| formula | case | theory | remark | result |
|---|---|---|---|---|
| hydroxylated monoclinic HfO2(-111), with 2.3 terminal OH and 2.3 bridging OH per nm² | band of the symmetric C-H stretch of CH3 bonded to C (one mode per cell) at the reacting site after the step O-H* + AlEt3 → O-AlEt2* + C2H6, 1.3 nm² cell | GGA-PBEsol | such values missed their lab check in r2SCAN+rVV10; the product may have lower forms | harmonic vibrational wavenumber ν̃ 2909 cm⁻¹ |
| α-cristobalite SiO2(101) surface with 4.9 single silanol groups per nm² | band of the skeletal bend at CH bonded to two C and Ru (mixed with the bend of CH bonded to two C and Ru; skeletal bend at Ru bonded to five C and two O; the higher in wavenumber of 2 such; one mode per cell) at the reacting site before the step O-Ru(C5H5)* + HCOOH → O-Ru(O2CH)* + CpH (earlier: RuCp2 binds at O-H and loses Cp as CpH), A_cell = 1.6 nm² | r2SCAN+rVV10 | such values missed their lab check in r2SCAN+rVV10 | harmonic vibrational wavenumber ν̃ 824 cm⁻¹ |
| hexagonal GaN | In_Ga-Si_Ga complex, charge +1, C1 symmetry, local vibrational mode: the 2nd highest of 7, mainly a stretch of N-Si | HSE06 at r2SCAN's lattice | - | ω_harm 797 cm⁻¹ |
| H/Si(100)-(2×1) at 1 ML coverage (one H on each dimerized Si) | band of the rock of BH2 bonded to B (mixed with the wag of H bonded to two B; one mode per cell) at the reacting site after the step Si-H* + B2H6 → Si-B2H5* + H2, A_cell = 1.2 nm² | rev-vdW-DF2 | the product may have lower forms | harmonic vibrational wavenumber ν̃ 871 cm⁻¹ |